Calculated properties

RPBE gives a 6-atom Au cluster on TiN(111), with a full layer of F in the places of the next N (unreacted with the surface) (remark: the same calculation in r2SCAN+rVV10 missed its lab check; a larger cell may hold a lower, longer shape; an idealized termination) an E_upright/heaped − E_flat of 0.04 eV.

r²SCAN+rVV10 gives an adsorbed tungsten cluster of 5 atoms on graphene (before reaction with the surface) (remark: this method missed its lab check; the flat form isn't level) an E_upright/heaped − E_flat of -2.93 eV.

r²SCAN+rVV10 predicts that Bi_6 on bare Ge(100)-p(2×2) with tilted (buckled) dimers (before reaction with the surface) (remark: this method missed its lab check; may include a change of the surface itself) has an E_upright/heaped − E_flat of 0.44 eV.

rev-vdW-DF2 gives a supported W_3 cluster on bare m-ZrO2(-111) (before reaction with the surface) (remark: the same calculation in r2SCAN+rVV10 missed its lab check; rests on an intact structure that is metastable against reacting with the surface) an E_upright/heaped − E_flat of 0.38 eV.

PBEsol gives the RuAl(110)-supported Ag_3 cluster (bare support) (before reaction with the surface) (remark: the same calculation in r2SCAN+rVV10 missed its lab check) an E_upright/heaped − E_flat of 1.18 eV.

r²SCAN+rVV10 predicts that Mg_6/W2N(001), tetragonal β-Mo2N prototype, unterminated (before reaction with the surface) (remark: this method missed its lab check; a larger cell may hold a lower, longer shape; the program warned about an electronic state; the slab's magnetism may be an artefact; the surface is metastable, as it has a lower form) has an E_upright/heaped − E_flat of 1.47 eV.

r²SCAN+rVV10 predicts that a 4-atom W cluster on hydroxylated monoclinic HfO2(-111), with 2.3 terminal OH and 2.3 bridging OH per nm² (before reaction with the surface) (remark: this method missed its lab check; rests on an intact structure that is metastable against reacting with the surface) has an E_upright/heaped − E_flat of -0.01 eV.

RPBE gives the TaC(100)-supported Sb_6 cluster (bare support) (before reaction with the surface) (remark: the same calculation in r2SCAN+rVV10 missed its lab check) an E_upright/heaped − E_flat of 0.27 eV.

rev-vdW-DF2 predicts that a 5-atom Nb cluster on β-Si3N4(10-10) with 4.5 NH2 and 4.5 NH per nm² (unreacted with the surface) (remark: the same calculation in r2SCAN+rVV10 missed its lab check; rests on an intact structure that is metastable against reacting with the surface; the flat form isn't level) has an E_upright/heaped − E_flat of -1.48 eV.

r²SCAN+rVV10 gives a 4-atom Co cluster on bare rutile TiO2(110) (unreacted with the surface) (remark: this method missed its lab check; depends on the slab's thickness) an E_upright/heaped − E_flat of 0.35 eV.

r²SCAN+rVV10 gives a 6-atom Nb cluster on Ta(110) (unreacted with the surface) (remark: this method missed its lab check) an E_upright/heaped − E_flat of 0.71 eV.

PBEsol gives a 3-atom antimony cluster supported on monolayer SnS2 in the 1T phase (before reaction with the surface) (remark: the same calculation in r2SCAN+rVV10 missed its lab check) an E_upright/heaped − E_flat of 1.01 eV.

rev-vdW-DF2 predicts that the GaAs(110)-supported Sb_5 cluster (bare support) (before reaction with the surface) (remark: the same calculation in r2SCAN+rVV10 missed its lab check; the flat form isn't level) has an E_upright/heaped − E_flat of -0.19 eV.

PBEsol predicts that Mn_4 cluster on Ru(0001) fully covered with H occupying the fcc hollow sites (before reaction with the surface) (remark: the same calculation in r2SCAN+rVV10 missed its lab check; a larger cell may hold a lower, longer shape; rests on an intact structure that is metastable against reacting with the surface) has an E_upright/heaped − E_flat of 0.74 eV.

RPBE predicts that a Sb cluster with 4 atoms on θ-TaN(0001), the next N sites being fully occupied by NH (before reaction with the surface) (remark: the same calculation in r2SCAN+rVV10 missed its lab check; an idealized termination) has an E_upright/heaped − E_flat of -1.58 eV.